{"formula": "monoclinic Nb2AsP", "sg": "No. 5", "case": "C_P (site 2 of 2), 1 in every 9 substituted", "xc": "HSE06", "computed energy gap between occupied and unoccupied states [eV]": 0.000}